Computed values

[ωB97M-V/SMD//B3LYP-D4] fourth intermediate in the aqueous cleavage of the Si-N bond of Si(NH2)2(OH)-NHSiH3 (a cluster model of silicon nitride) by HF with acetic acid, 3 further explicit waters, etchant at 1 mol/L, its parts already together, associative path; at this point: adduct: Si-N Wiberg bond order (bond to the leaving group) = 0.65, intrinsic atomic orbital charge on the leaving N = -1.19 e
[r2SCAN ΔSCF on r2SCAN+rVV10 geometries] bare W(110) slab, C atom (bonded to H and 2 C, and to 2 W of the surface; C-C 1.46 to 1.47 Å, C-surface W 2.43 to 2.45 Å; one of 2 alike) of intact adsorbed PhSH, 0.88 nm⁻² coverage (remark: not checked against measurements; at best metastable, as a reacted form is lower): core-level C 1s binding-energy shift (relative to C bonded to H and 2 C in gaseous PhSH, which has several such atoms, after adding the adsorbate-free surface's work function) = -0.63 eV, initial-state part of the C 1s shift (relative to C bonded to H and 2 C in gaseous PhSH, which has several such atoms, after adding the adsorbate-free surface's work function) = 2.17 eV, final-state (screening) part of the C 1s shift (relative to C bonded to H and 2 C in gaseous PhSH, which has several such atoms, after adding the adsorbate-free surface's work function) = -2.80 eV
[r2SCAN+rVV10] hydroxyl-terminated α-Al2O3(0001) (15.3 μ-OH/nm²), band of the Al-O stretch of OH bonded to two Al (mixed with the symmetric Mo-F stretch of F bonded to Mo; 3 modes per cell) at the reacting site after the step O-H* + MoF6 → O-MoF5* + HF, A_cell = 1.4 nm² (remark: such values missed their lab check in r2SCAN+rVV10; the product may have lower forms; less sure, as it couples to atoms that were held): harmonic wavenumber (intensity-weighted mean) = 696 cm-1
[HSE06 on r2SCAN geometries] In-Ga-Zn oxide (amorphous, 1:3:6 metal atomic ratio), O atom (bonded to 1 Ga and 2 Zn at 1.83 to 1.96 Å), non-defective cell, melt-quench realization 7 (remark: such values missed their lab check; a learned potential made the glass): quadrupole coupling C_Q of ¹⁷O = 5.50 MHz